According to r2SCAN+rVV10, NaBi2 intermetallic (C2/m, No. 12) has a K0 of 23 GPa. At the r2SCAN+rVV10 level, cesium bismuth iron oxide (CsBi5Fe6O17) (C2, No. 5) shows a magnetisation μ₀M with spins free to rotate of 0.00 T and an energy of the FM state above the lowest magnetic order (collinear or noncollinear) of 271 meV per magnetic atom. According to r²SCAN, Ba4Tc3O12 (R-3m) has a cell volume per atom of 13.7 Å3/atom. At the r²SCAN level, InTa3N6 (C2/m) shows a cell volume per atom of 13.2 Å3/atom. At the r²SCAN level, GeTcO4 (I41md) shows a density ρ of 6.34 g cm⁻³, an E_hull (compound itself excluded from the hull) of 29 meV/atom and a crystal binding energy relative to isolated atoms of 5.30 eV per atom. According to r²SCAN, tin ruthenium selenide (Sn2RuSe6) (P2_1/m, No. 11) has a calculated Eg (direct) of 0.86 eV. At the r²SCAN level, Sr2Ge2Si (P42/mcm) shows a magnetization M of 0.00 μB/atom. According to r2SCAN+rVV10, CuCoSe2 (I-42d) has a cell volume per atom of 20.0 Å3/atom. At the r²SCAN level, calcium gallium arsenide (Ca3Ga3As4) (C2/m, No. 12) shows a density ρ of 4.43 g cm⁻³, an E_hull (compound itself excluded from the hull) of 92 meV/atom and a crystal binding energy relative to isolated atoms of 3.48 eV per atom. According to r2SCAN+U, calcium nickel oxide (Ca4NiO5) (R-3m, No. 166) has a maximum magnetic moment on an individual atom of 1.70 Bohr magnetons, a volume magnetization μ0M of 0.00 T and an energy gain of the FM state over the most stable alternative spin configuration of -1 meV per magnetic atom. At the r²SCAN level, the (111) surface of lithium titanium nitride (Li3TiN2) (Ia-3, No. 206) shows an electron work function of 2.72 eV. At the r2SCAN+U level, calcium iron scandium oxide (CaFeScO4) (P2_1/c, No. 14) shows a heat of formation of -2.97 eV per atom.